Computed values

Sr3Ga2P4 (space group Pnnm) by r2SCAN+rVV10 => hydrostatic bulk modulus 48.5 GPa